DFT results

Calculations on intermetallic BaMgAg [I4/mmm] with r2SCAN meta-GGA yield a bulk resistivity at room temperature of 34.0 μΩ-cm. Calculations on Nb4B2SnS [P-6m2] with r2SCAN meta-GGA yield a bulk resistivity at room temperature of 23.4 μΩ-cm. Calculations on Ta3WMo2 [P4/mmm] with DFT (PBEsol) yield a bulk resistivity at room temperature of 4.7 μΩ-cm. With DFT (PBEsol), we obtain for intermetallic CaPd2Sn [P4/mmm] a bulk resistivity at room temperature of 16.7 μΩ-cm. Calculations on Ta2GeSi3 [Amm2] with r2SCAN meta-GGA yield a bulk resistivity at room temperature of 10.1 μΩ-cm. Experimentally, TaGe0.5Si1.5 (alloy, P6222) has a resistivity of 73 μΩ cm (298 K). With r2SCAN meta-GGA, we obtain for intermetallic ScTi5 [P-62m] a bulk resistivity at room temperature of 59.4 μΩ-cm. Calculations on titanium palladium silicide (TiPdSi) [P-6m2] with DFT (PBEsol) yield a bulk resistivity at room temperature of 27.6 μΩ-cm. With DFT (PBEsol), we obtain for TaPd2 [Immm] a bulk resistivity at room temperature of 14.3 μΩ-cm.